Calculated properties

O (oxygen) [P3_221] was studied in PET-OMat-S+D3(BJ) (machine-learned potential), where its lowest optical phonon at the zone centre (negative if imaginary) equals 31.78 cm⁻¹. Cd2BeS2Te [I-4m2] was studied in HSE06, where its lowest optical phonon at the zone centre (negative if imaginary) equals 37.84 cm⁻¹.